Computed values

crystal & symmetry & case & theory & result \\
\hline
Mg3TiRh4 & R-3m & (11-20) surface, 6.5 Å film & DFT-PBEsol & surface energy per unit area 1.88 J/m² \\
monoclinic Pd$_4$Au$_3$Sn$_2$ & No. 12 & - & hybrid DFT (HSE06) & DOS near E$_F$ (about ±0.2 eV) 0.239 states/eV per atom \\